Simulation summary

According to DFT-r2SCAN, Ti incorporated on the Li sublattice in ferroelectric lithium metatantalate (remark: this charge state isn't settled) has a QTAIM charge of the Ti atom with the defect in the +1 charge state of 1.84 e.
According to r2SCAN + transition-state theory with a kT/h prefactor, a-Al₂O₃/a-In₃GaZn₂O₈ interface with a nearby oxygen vacancy (6.7 Å into the amorphous In3GaZn2O8 from interface 2, total charge +2, reaction: H in the O vacancy + H on a nearby anion → the vacancy + H2) (remark: one path at one site in one model; not checked against measurements) has a common logarithm of the forward rate coefficient in s⁻¹, with zero-point correction, at 125 °C of 3.2 and a common logarithm of the forward rate coefficient in s⁻¹, with zero-point correction, at 400 °C of 7.4.
At the B2GP-PLYP-D3(BJ)//ωB97X-D3(BJ) level, the reaction CF₃CF=CH₂(g) + e⁻ → CH₂CFCF₂⁺(g) + F⁻(g) + e⁻ (parent molecule: 2,3,3,3-tetrafluoropropene) (remark: not checked against measurements) shows a thermodynamic threshold (T = 0 K) of 9.59 eV.
According to transition-state theory on optB88-vdW//r2SCAN+rVV10, the reaction [C4H11O3Si]* + Mo(CO)6 → [C4H11O3Si]Mo(CO)5* + CO at a full inhibitor layer of butyltrihydroxysilane (bound by Si(nBu)(OH)3 → SiC4H11O3* + ½ H2; 5.4 per nm²) on clean W(110) (1.48 nm² cell, gas at 10 Pa) (remark: not checked against measurements; from a constrained structure, not a true saddle; the final products' energy is unknown; with estimated vibrations) has a log10 of the net rate per site in s⁻¹ at 150 °C, ignoring competing reactions of -49.6, a log10 of the net rate per site in s⁻¹ at 250 °C, ignoring competing reactions of -40.6 and a log10 of the net rate per site in s⁻¹ at 350 °C, ignoring competing reactions of -34.5.
According to DFT-r2SCAN, a Ga atom (bonded to 5 O; 2.93 Å from the defect) at interstitial H (charge -1; as H on metal; nearest metals Zn at 1.7 Å, Ga at 1.8 Å, Zn at 2.7 Å, Ga at 2.9 Å and Zn at 3.0 Å) in a-InGaZnO₄ (remark: such values missed their lab check; a learned potential made the glass; usually not the lowest form at this charge) has a ⁷¹Ga quadrupole coupling C_Q (eQV_zz/h) of 16.1 MHz and a quadrupolar asymmetry parameter η_Q of 0.27.
According to r2SCAN-D4/SMD//B3LYP-D4, the aqueous reaction of HF₂⁻ and NH₄⁺ with Si(NH₂)₃-NHSiH₃ (a model cluster for Si3N4) that breaks the Si–N bond (3 further explicit waters, etchant at 1 mol/L, its parts already together, associative path) (remark: this method missed its lab check; probably overstates the barrier, as another protonated group would leave first; ωB97M-V's Si-N barriers are far below those from measured etch rates) has a Gibbs free energy barrier at 25 °C (largest rise from the reactants or any preceding minimum, including off-path minima) of 40.9 kJ/mol and a log10(k_Eyring/s⁻¹) per bond at 25 °C with 1 mol/L pre-associated etchant of 5.6.
At the LC-ωPBE-D3(BJ)/SMD//B3LYP-D4 level, the aqueous cleavage of the Ge-O bond of Ge(OH)F2-OGe(OH)3 (a cluster model of GeO2) by OH⁻ (3 further explicit waters, etchant at 1 mol/L, associative path) (remark: this method missed its lab check) shows a ΔG_RC relative to isolated reactants (T = 25 °C) of -33.4 kJ/mol, a Gibbs free energy at 25 °C of adduct intermediate Int1 referenced to the infinitely separated reactants of -8.1 kJ/mol, a free energy of intermediate 2 (an adduct) with respect to the isolated reactants at 25 °C of -25.2 kJ/mol, an Int3 adduct free energy vs. free reactants (25 °C) of -98.2 kJ/mol, a ΔG‡ of TS4 measured from the separated reactants (Ge–O bond-forming step, 25 °C) of -57.5 kJ/mol and a ΔG_IM4 relative to the sum of the isolated reactants (adduct, T = 25 °C) of -69.8 kJ/mol.
According to ωB97M-V//PBE0-D3(BJ), the gas-phase reaction CH3CH(CH3)NH2 → CH3CHNH2 + CH3 has a heat of reaction, ΔH, at 298 K of 344.8 kJ/mol.